Simulation summary

ωB97M-V//r2SCAN+rVV10 predicts that the reaction O-H* + HfCl4 → O-HfCl3* + HCl (first ligand exchange) on Si(111), with one OH on each top Si atom (1.15 nm² slab cell) (remark: r2SCAN+rVV10 missed its lab check on barriers) has a back-reaction barrier (largest minimum-to-saddle climb) of 0.30 eV.
r2SCAN+rVV10 predicts that an O vacancy near the Al2O3/In-terminated InP(001) interface (0.1 Å into the amorphous Al2O3 from interface 1, the upper cation-terminated (001) face of InP against Al2O3, total charge 0, reaction: the O vacancy + H2 → 2 H on its cations) (remark: one path at one site in one model; the products have a lower arrangement; not checked against measurements) has a reverse barrier of 1.01 eV and an energy of the final state relative to the initial state of -0.10 eV.
rev-vdW-DF2//r2SCAN+rVV10 predicts that the etch step *GaF + *N + HF(g) + H2O(g) → *GaF-F + *N-H + H2O(g), where F is shared with Ga (HF splitting its H-F bond over GaF and N, with H2O as the proton's relay) on GaN(0001) with three F for every four top Ga atoms (N site, starting N-Ga bonds (Å): 1.95, 1.97, 1.98, 1.99, cell 1.05 nm²) (remark: not checked against measurements; a barrierless path may exist; a higher saddle may lie on the way; a lower path may exist; other bonds change too; the barrier may be largely the molecule's release from another site; the polar slab has an unscreened field; the product isn't quite the equation's; the saddle covers only a later part of the step; the saddle covers only part of the step) has a backward barrier from the adsorbed product state of 1.24 eV.
rev-vdW-DF2//r2SCAN+rVV10 gives the etch step *ZnBr + HBr(g) → *ZnBr-Br + H (on 1 S), where Br is shared with Zn (HBr splitting its H-Br bond; once the site has reacted with 1 HBr) on bare zinc-blende ZnS(110) (1.22 nm² cell) (remark: not checked against measurements; a higher saddle may lie on the way; the saddle covers only a later part of the step; the saddle covers only part of the step) a reverse barrier of 0.19 eV.
DFT (r2SCAN) predicts that an O vacancy near the interface of SiO2 on the polar faces of 4H-SiC (model 3) (0.6 Å into the amorphous SiO2 from interface 2, the C face, (000-1), of 4H-SiC against SiO2, total charge +1, reaction: among the atoms of Si-H-C, a step that breaks C-H and Si-H and forms C-Si and O-H) (remark: one path at one site in one model; a more direct path may be much lower; the products have a lower arrangement; not checked against measurements) has a reverse barrier of 1.02 eV.
rev-vdW-DF2//r2SCAN+rVV10 gives the ligand transfer O* + COF2 → O-COF* + F*, which hands F to a top Al atom (originally bonded to 3 O) on a-Al2O3 surface, no adsorbates (lateral cell area of 1.11 nm²) (remark: not checked against measurements; a higher saddle may lie on the way; one patch of a glass that a learned potential made; the saddle covers only a later part of the step; the saddle covers only part of the step) a reverse barrier of 1.09 eV.
RPBE//r2SCAN+rVV10 predicts that the reaction O-H* + Si2Cl6 → O-Si(SiCl3)Cl2* + HCl (first ligand exchange; SiCl3 = trichlorosilyl) on hydroxylated monoclinic ZrO2(-111), with 2.3 terminal OH, 2.3 bridging OH and 2.3 H2O per nm² (1.33 nm² cell) (remark: r2SCAN+rVV10 missed its lab check on barriers; a higher saddle may lie on the way; other bonds change too; the saddle covers only a later part of the step; the saddle covers only part of the step) has a backward activation energy from the adsorbed product complex of 0.14 eV.
DFT (r2SCAN) predicts that an As dangling bond (back-bonded to two Ga and one In) near the Al2O3/In0.5Ga0.5As(110) interface (1.0 Å into the In0.5Ga0.5As from interface 1, the upper (110) face of In0.5Ga0.5As against Al2O3, total charge 0, reaction: As• + H2O → As-OH + H) (remark: one path at one site in one model; the released atom ends up bonded, not free; an end point may not be fully relaxed; the climb out of an intermediate well exceeds this barrier; more than one step, with one saddle converged; not checked against measurements) has a reverse barrier of 0.22 eV.
HSE06-D3(BJ)//r2SCAN+rVV10 predicts that the etch step *Ti + *OH + HI(g) → *Ti-I + H2O(g) (HI turning OH into H2O) on hydroxylated anatase TiO2(001), with 4.7 terminal OH per nm² (1.28 nm² cell) (remark: not checked against measurements; a barrierless path may exist; a higher saddle may lie on the way; the saddle covers only a later part of the step; the saddle covers only part of the step; the saddle may be that of another motion) has a backward barrier from the adsorbed product state of 0.36 eV.
rev-vdW-DF2//r2SCAN+rVV10 gives the etch step (*N)2(*NH)Ti(NH2) + HF(g) → (*N)2(*NH)TiF + NH3(g) (HF replacing NH2; Ti in place of the reacting Si atom) on β-Si3N4(0001) slab capped with 6.0 NH2/nm² and 6.0 NH/nm² (periodic slab with a lateral area of 1.50 nm²) (remark: r2SCAN+rVV10 missed its lab check on barriers; a higher saddle may lie on the way; the saddle covers only a later part of the step; the saddle covers only part of the step) a backward barrier from the surface-bound products of 0.23 eV.
r2SCAN+rVV10 gives the etch step (*O)3Si(NH2) + HCl(g) → (*O)3SiCl + NH3(g) (HCl replacing NH2) on α-cristobalite SiO2(101) with 4.9 NH2 per nm² (periodic slab with a lateral area of 1.63 nm²) (remark: this method missed its lab check on barriers; a higher saddle may lie on the way; a lower path may exist; the saddle covers only a later part of the step; the saddle covers only part of the step; the surface is metastable, as it has a lower form) a backward barrier from the surface-bound products of 1.00 eV.
HSE06-D3(BJ)//r2SCAN+rVV10 gives the etch step *Al + *OH + HF(g) + NH3(g) → *Al-F + H2O(g) + NH3(g) (HF turning OH into H2O, with NH3 as the proton's relay) on OH- and H-covered (10-10) face of AlN (one OH on each topmost aluminum, one H on each topmost nitrogen) (periodic slab with a lateral area of 0.93 nm²) (remark: not checked against measurements; a higher saddle may lie on the way; the saddle covers only a later part of the step; the saddle covers only part of the step; the surface is metastable, as it has a lower form) a backward barrier from the surface-bound products of 0.49 eV.
HSE06-D3(BJ)//r2SCAN+rVV10 with a ωB97M-V cluster correction predicts that the etch step (*Ge)2(*GeI)GeI + I(g) → (*Ge)2GeI2 + *GeI• (I• breaking the Ge-Ge dimer bond) on (2×1)-reconstructed Ge(100) carrying one I on every dimer atom (lateral cell area of 1.28 nm²) (remark: r2SCAN+rVV10 missed its lab check on barriers; a barrierless path may exist; its electronic state is in doubt; semilocal DFT tends to lower or remove radicals' barriers; the product isn't quite the equation's) has an Ea,reverse relative to an intermediate of 0.72 eV.
r2SCAN+rVV10 gives a Si dangling bond (backed by two O and one Si) near the interface of SiO2 on Si0.75Ge0.25(110) strained to Si (1.4 Å into the amorphous SiO2 from interface 1, total charge 0, reaction: Si-F + H2O → Si-OH + HF) (remark: one path at one site in one model; an end point may not be fully relaxed; more than one step, with one saddle converged; not checked against measurements) a reverse barrier of 0.93 eV.
HSE06-D3(BJ)//r2SCAN+rVV10 predicts that the reaction O-Sn(tBu)(NMe2)2* + H2O → O-Sn(tBu)(NMe2)(OH)* + HNMe2 (co-reactant's ligand exchange; following O-H* + Sn(tBu)(NMe2)3 → O-Sn(tBu)(NMe2)2* + HNMe2; the grafted Sn is bonded to one O of the surface) on hydroxylated rutile SnO2 (110) surface with terminal and bridging OH densities of 4.7 and 4.7 nm⁻² respectively (1.29 nm² slab cell) (remark: r2SCAN+rVV10 missed its lab check on barriers; a lower path may exist; other bonds change too; sensitive to the slab's thickness) has a backward barrier from the adsorbed products of 0.62 eV and a max(Ej − Ei) over all states i and later states j of the reaction path, including the desorbed state of 0.67 eV.
HISS predicts that a Si dangling bond (backed by two Si and one Ge, a centre of the Pb family) near the interface of SiO2 on Si0.5Ge0.5(001) strained to Si (0.9 Å into the Si0.5Ge0.5 from interface 1, total charge 0, reaction: Si-H + H2O → Si-OH + H2) (remark: one path at one site in one model; not checked against measurements) has a reverse barrier of 2.02 eV.